First-principles data

adsorbate-free Si(001)-(2x1), band of the Si-Si stretch of Si bonded to two Cl and two Si (mixed with the symmetric Si-Cl stretch of Cl bonded to Si; the higher in wavenumber of 2 such; one mode per cell) at the reacting site after the step SiCl2(g) → SiCl2* (at the two atoms of one dimer (bare Si and bare Si)), cell area 2.4 nm² / r²SCAN+rVV10 (remark: the product may have lower forms) / harmonic wavenumber 592 cm-1